Task: estimate the rev-vdW-DF2 result for SiH2I on O-precovered (12.3 O/nm²) Ru/Si-terminated CsCl-type RuSi(110) (in-plane cell area 0.97 nm²) (remark: the surface itself rearranges; the layer rearranges into a lower form than its reference; an adsorbed state may be short-lived; the layer has a lower arrangement that the search missed; the search may have missed a lower arrangement of the layer; may include a further rebuilding of the surface).
Answer: nearest surface Ru distance from adsorbate Si 2.50 Å, r_max(Si–H), adsorbate-internal bonds 1.50 Å and d_Si–I of the adsorbed species 2.51 Å